With DD-PBE0 on HSE06 geometries, we obtain for the zirconium-zirconium pair (Zr$_{\mathrm{Hf}}$–Zr$_{\mathrm{Hf}}$) in m-HfO$_2$ (charge -1, spin 1/2, about C1 symmetry, nucleus: O with 2 Hf at 2.11 to 2.25 Å and 2 Zr at 2.15 to 2.21 Å, 2.21 Å from the atom with the most spin) an isotropic ¹⁷O hyperfine coupling a of 0.69 MHz, an axial ¹⁷O hyperfine coupling b (A∥ = a + 2b) of -6.15 MHz, a quadrupole coupling eQVzz/h of ¹⁷O of 0.33 MHz and a net spin on the atom (in its Voronoi cell) of 0.075 electrons.